compound	space group	case	theory	remark	result
ZnMgO<sub>2</sub>	Amm2	neutral V<sub>O</sub> (site 6 of 6), relative to the pure elements, supercell of 24 atoms	PBE+D3	doubtful: it includes the strain energy of another functional's geometry	formation energy 6.24 eV
InGaSSe	R3m	neutral H interstitial, 28-atom cell	PBE+D3(BJ)	-	calculated widest gap near the Fermi level 0.433 eV; calculated gap between filled and empty levels 0.000 eV
TiZrSi<sub>2</sub> (100) surface	P2<sub>1</sub>/m	d<sub>slab</sub> = 15.4 Å	PBEsol	-	work function 3.60 eV
Cd<sub>2</sub>PCl (11-20) surface	P3m1	d<sub>slab</sub> = 4.3 Å	PBE	-	electron affinity 3.62 eV